First-principles data

r2SCAN run on C15 RbBi2, substitutional Pb impurity at the Bi site, 1 in 16 (remark: doubtful: the k-mesh, or the interpolation on it, may be too coarse) finished: density of states N(E) averaged over approximately EF ± 0.4 eV = 0.295 states/eV per atom
HSE06 run on W3VS5Se3 (Pm, #6), neutral W-on-Se antisite (site 3 of 3), 24-atom cell finished: density of states N(E) averaged over approximately EF ± 0.4 eV = 0.020 states/eV per atom
HSE06 run on Pd18Tl2In25 (R3m, #160), far pair finished: density of states N(E) averaged over approximately EF ± 0.4 eV = 0.227 states/eV per atom
HSE06 run on AuAg12Sn3 (Amm2, #38), substitutional Ga impurity at the Sn site (site 1 of 2), 1 in 6 finished: density of states N(E) averaged over approximately EF ± 0.4 eV = 0.256 states/eV per atom
mBEEF run on TiTaMo2 (P4/mmm, #123), substitutional Zr impurity at the Ta site, 1 in 8 finished: density of states N(E) averaged over approximately EF ± 0.4 eV = 1.226 states/eV per atom
r2SCAN run on BaMgGa4 (P6/mmm, #191) finished: density of states N(E) averaged over approximately EF ± 0.4 eV = 0.439 states/eV per atom
r²SCAN+SOC run on L12 Ni3Sn, substitutional Ir impurity at the Ni site, 4.17% Ir finished: density of states N(E) averaged over approximately EF ± 0.4 eV = 0.789 states/eV per atom
LDA run on NpAs (Fm-3m), Sb substituting for As, 1 in 16 finished: density of states N(E) averaged over approximately EF ± 0.4 eV = 3.355 states/eV per atom, DOS spin polarization near EF = 89.68 %, total spin magnetic moment of the cell = 60.52 μB, maximum atom-resolved spin moment = 3.377 μB